Calculated properties

formula & symmetry & system & theory & remark & result \\
\hline
Ca$_2$Pd$_3$ & Cmce, no. 64 & - & r2SCAN & - & net moment 0.00 μB/atom \\
Cl$_5$Cs$_2$In & Pnma, no. 62 & - & r²SCAN+rVV10 & - & net moment 0.00 μB/atom \\
Y15VSe16S16 & P1 & - & r2SCAN & - & bulk modulus 47 GPa \\
hexagonal GePd$_2$ & P$\bar{6}$2m, no. 189 & silicon interstitial & r2SCAN & with one Ge atom pushed out of its site, with the framework broken & binding energy of one added Si atom -0.05 eV \\
Cd$_7$Mg$_{16}$Se$_{16}$SnTe$_8$ & Pm, no. 6 & - & HSEsol & - & volume 28.8 Å³/atom \\
AlCuSe$_4$Zn$_2$ & I$\bar{4}$2m, no. 121 & - & the study of doping limits (r²SCAN+rVV10, against HSE06's band edges) & - & n-type doping limit below the conduction-band bottom 0.98 eV; p-type doping limit above the valence-band top 0.27 eV; lower doping limit 0.27 eV \\
Bi$_3$O$_2$S$_3$ & I4/mmm, no. 139 & - & G0W0@r²SCAN & - & computed band gap by G0W0 0.99 eV \\
CsCl-type IrSc (211) surface & - & - & r²SCAN+rVV10 & - & work function 3.58 eV \\